Computed values

an extra Ir atom in amorphous Ta2O5, charge +2, Fermi level at mid-gap, mean over cells' lowest sites by r²SCAN+rVV10 on r²SCAN geometries (remark: not checked against measurements; a learned potential made the glass) => solution energy with bulk iridium as the reference state 2.17 eV, incorporation energy relative to an isolated Ir atom -5.41 eV